Calculated properties

- an isolated pair of neutral Cu and Os atoms, lowest electronic state found, head-on collision, by centre-of-mass energy: scalar-relativistic r2SCAN (remark: not checked against measurements) minimum interatomic separation R_min in a collision at 300 eV 0.866 Å, minimum interatomic separation R_min in a collision at 1000 eV 0.653 Å, minimum interatomic separation R_min in a collision at 3000 eV 0.480 Å
- isolated neutral Ne–Ti atom pair, lowest-energy state found, zero impact parameter, as a function of c.m. collision energy: scalar-relativistic PBE0 (remark: not checked against measurements) minimum interatomic separation R_min in a collision at 1 eV 1.914 Å, minimum interatomic separation R_min in a collision at 3 eV 1.626 Å, minimum interatomic separation R_min in a collision at 10 eV 1.355 Å, minimum interatomic separation R_min in a collision at 30 eV 1.103 Å, minimum interatomic separation R_min in a collision at 100 eV 0.808 Å, minimum interatomic separation R_min in a collision at 300 eV 0.588 Å
- isolated neutral Ni–Zn atom pair, lowest-energy state found, zero impact parameter, as a function of c.m. collision energy: scalar-relativistic ωB97M-V (remark: not checked against measurements) minimum interatomic separation R_min in a collision at 1 eV 1.871 Å, minimum interatomic separation R_min in a collision at 3 eV 1.706 Å, minimum interatomic separation R_min in a collision at 10 eV 1.466 Å, minimum interatomic separation R_min in a collision at 30 eV 1.235 Å, minimum interatomic separation R_min in a collision at 100 eV 0.982 Å, minimum interatomic separation R_min in a collision at 300 eV 0.763 Å
- isolated neutral Zn–Ir atom pair, lowest-energy state found, zero impact parameter, as a function of c.m. collision energy: scalar-relativistic Hartree-Fock (remark: not checked against measurements; lacks spin-orbit coupling, which matters here) minimum interatomic separation R_min in a collision at 1 eV 2.105 Å, minimum interatomic separation R_min in a collision at 3 eV 1.921 Å, minimum interatomic separation R_min in a collision at 10 eV 1.664 Å, minimum interatomic separation R_min in a collision at 30 eV 1.403 Å, minimum interatomic separation R_min in a collision at 100 eV 1.118 Å